DFT results

* Mg5ZrZn6 (space group Cmmm): r2SCAN meta-GGA interband ε2 (0.5 eV) 115, interband ε2 (0.75 eV) 74, interband ε2 (1 eV) 48, interband ε2 (1.25 eV) 36, interband ε2 (1.5 eV) 37, interband ε2 (2 eV) 24